Calculated properties

rev-vdW-DF2 gives TaNb2W3Al2 in C2 (remark: doubtful: it includes the strain energy of another functional's geometry) an enthalpy of mixing ΔH_mix from the R32 end members Ta3W3Al2 and Nb3W3Al2 of 0.430 meV per atom.